First-principles data

Crystal & Symmetry & System & Theory & Remark & ΔE vs. P2/m order [meV/atom] \\
\hline
Cd2HfZrN4 & Imma & Imma order with 46% unlike pairs & GGA-PBEsol & - & 4.921 \\
Pb4SSe2Te & Cmmm & - & GFN1-xTB (tight binding) & - & -42.76 \\
LiNaBi2Te4 (lithium sodium bismuth telluride) & Imma & Imma chemical order, 46% hetero-pairs & SOGGA & doubtful: it includes the strain energy of another functional's geometry & 0.008 \\
Sr4PSbICl & P-1 & P-1 order & HSE & doubtful: it includes the strain energy of another functional's geometry & -7.195 \\
SrMgSn2Se4 (strontium magnesium tin selenide) & Imma & Imma chemical order, 46% hetero-pairs & GGA-PBEsol & - & 0.245 \\
Ba2SrCdTe4 (barium strontium cadmium telluride) & Imma & Imma chemical order, 46% hetero-pairs & r²SCAN & - & 0.114 \\
SrCd2YTe4 (strontium cadmium yttrium telluride) & Imma & Imma chemical order, 46% hetero-pairs & r²SCAN & - & 0.323 \\
Rb4AuI2Cl & P-1 & - & GGA-PBEsol & - & 7.781 \\
BaSrCdLaTe4 & Imma & Imma chemical order, 100% hetero-pairs & HSEsol & doubtful: it includes the strain energy of another functional's geometry & 11.91 \\
Ba4GeTeIBr & Imma & Imma chemical order, 50% hetero-pairs & HSE & - & 0.100 \\
TiPtO4 & Imm2 & - & r²SCAN & doubtful: it includes the strain energy of another functional's geometry & 7.585 \\
SrCaSnGeSe4 & P-1 & - & HISS & doubtful: it includes the strain energy of another functional's geometry & -27.45 \\
Ca2AgSbS4 & Imma & Imma order with 62% unlike pairs & WC & doubtful: it includes the strain energy of another functional's geometry & -20.36 \\
NbZrW2C4 & P-1 & - & r2SCAN+rVV10+SOC & doubtful: it includes the strain energy of another functional's geometry & 25.43 \\
La4PtSeS2 & Cmmm & - & HSE & doubtful: it includes the strain energy of another functional's geometry & -5.113 \\
Ga2SeS & P21/m & - & r2SCAN+D3(BJ) & - & 0.869 \\